compound & symmetry & case & theory & remark & result \\
\hline
Al4P3As & R3m & strained +1.5% in shear between [0001] and [11-20] & HSEsol & - & theoretical direct band gap 2.887 eV \\
CsSbP2O8 & P-3 & +1.6% uniaxial deformation along [0001], cell otherwise fixed & MACE-MPA-0 (machine-learned potential) & - & E(ε) − E(0) 0.638 meV per atom; uniaxial normal stress (compression negative) 0.781 GPa \\
Nb2TiVSi4 & Pmm2 & -1.2% strain applied along the [100] axis & DFT-PBEsol & - & lattice parameter a 3.230 Å; b lattice parameter 7.854 Å; lattice constant c 4.622 Å; ρ 5.622 g/cm^3; average nearest-neighbor distance 2.563 Å; distance from vanadium to the closest atom in its first coordination shell 2.514 Å \\
Ge4SSe7 & C2 & +1.5% biaxial strain in the (010) plane & DFT-PBE & doubtful & electron effective mass 0.35 m_0 \\